Simulation summary

gaseous WO2(OtBu)2, name: bis(tert-butoxo)dioxotungsten; ωB97M-V without VV10//ωB97X-D3(BJ) (remark: not checked against measurements); rotationally averaged electronic polarisability in the static limit 22.4 Å^3
gaseous Mo(vtms)(CO)4, name: tetracarbonyl(vinyltrimethylsilane)molybdenum; ωB97M-V without VV10//ωB97X-D3(BJ) (remark: not checked against measurements; a structure keeps a stray imaginary mode); rotationally averaged electronic polarisability in the static limit 28.7 Å^3
gaseous SbCl3(NMe3), name: trichloro(trimethylamine)antimony; ωB97M-V without VV10//ωB97X-D3(BJ) (remark: not checked against measurements); rotationally averaged electronic polarisability in the static limit 20.2 Å^3
gaseous Sc(SMe)3, name: tris(methanethiolato)scandium; ωB97M-V without VV10//ωB97X-D3(BJ) (remark: not checked against measurements); rotationally averaged electronic polarisability in the static limit 20.9 Å^3